Simulation summary

r²SCAN gives a dangling bond on Si back-bonded to one Ge, one O and one Si near the interface between SiO$_2$ and Si$_{0.5}$Ge$_{0.5}$(001) strained to the Si lattice (0.7 Å into the Si0.5Ge0.5 from interface 2, total charge +1, reaction: among the atoms of Si-H + H in a bond of the channel, a step that breaks Si-H and Si-H and forms Si-Si and H-H) (remark: one path at one site in one model; the same calculation in HSE06 missed its lab check) an initial-state energy relative to an isolated neutral dangling bond, gas-phase H$_2$ and a hole at the valence-band maximum of Si$_{0.5}$Ge$_{0.5}$ of 0.23 eV and an energy of the reaction end point, taking the isolated charge-neutral dangling bond plus H$_2$(g) plus a hole at the Si$_{0.5}$Ge$_{0.5}$ VBM as zero of 0.65 eV.